Simulation summary

Task: estimate the HSE06 result for Sr2Ca2Bi2Se (I4/mmm).
Answer: theoretical direct gap E_g,dir 0.884 eV and optical transition energy (median) 3.074 eV

Q: What does QSGW give for orthorhombic scandium oxyfluoride (ScOF) (Pmmn, No. 59)?
A: The theoretical direct gap E_g,dir is 8.912 eV.